DFT results

m-HfO2, Ca–F defect pair (Ca_Hf–F_i), charge -3, atom: O with 3 Hf at 1.98 to 2.87 Å, 1 Ca at 2.32 Å, 1 F at 2.37 Å and 1 O at 2.41 Å, 2.3 Å from the defect
functional: r2SCAN meta-GGA
ground-state q_Bader(O): -1.27 e
shift in the QTAIM atomic charge of O from its value in the defect-free crystal: 0.02 e

α-cristobalite SiO2(101) surface with 4.9 single silanol groups per nm², O atom (in C3H9O4Si; bonded to O and C; accepting an H bond from O) of the adsorbed product of the step O-SiMe2(OMe)* + O3 → O-SiMe(OMe)(OOOMe)* (earlier: SiMe2(OMe)2 binds at O-H and loses OMe as MeOH), adsorbed at an areal density of 0.61/nm²
functional: r²SCAN on r²SCAN+rVV10 geometries
remark: the product may have lower forms
Bader atomic charge q(O) in the electronic ground state: -0.57 e
QTAIM charge of O in the presence of the core hole, including the hole's charge: -0.32 e
Bader electrons gained by the adsorbate upon core-hole creation (overestimates the charge transfer): 0.08

hydroxylated monoclinic ZrO2(-111), with 4.5 bridging OH per nm², O atom (bonded to C, and to Zr of the surface) of intact adsorbed dicobalt hexacarbonyl tert-butylacetylene, coverage 0.75 per nm²
functional: r²SCAN on r²SCAN+rVV10 geometries
remark: at best metastable, as a reacted form is lower
Bader atomic charge q(O) in the electronic ground state: -1.19 e

hexagonal La2O3, Y–O defect pair (Y_La–O_i), defect charge 0, at the O position coordinated by 6 lanthanum atoms at 2.73 Å
functional: r2SCAN meta-GGA
q_Bader(O) for one atom 3.8 Å from the defect center: -1.37 e
q_Bader(O) for one atom 4.2 Å from the defect center: -1.37 e
q_Bader(O) for one atom 4.4 Å from the defect center: -1.37 e
q_Bader(La) for one atom 4.6 Å from the defect center: 2.09 e
q_Bader(O) for one atom 4.8 Å from the defect center: -1.35 e
q_Bader(O) for one atom 4.9 Å from the defect center: -1.37 e

beta-Ga2O3, Al–Hf defect pair (Al_Ga–Hf_Ga), defect charge +1, Ga site with CN = 6, host d(Ga–O) = 1.94–2.07 Å
functional: r2SCAN meta-GGA
q_Bader(O) for one atom 3.2 Å from the defect center: -1.40 e
q_Bader(O) for one atom 3.3 Å from the defect center: -1.39 e
q_Bader(O) averaged over 2 atoms 3.4 Å from the defect center: -1.31 e
q_Bader(O) for one atom 3.7 Å from the defect center: -1.30 e
q_Bader(Ga) for one atom 4.1 Å from the defect center: 2.00 e
q_Bader(Ga) for one atom 4.3 Å from the defect center: 1.92 e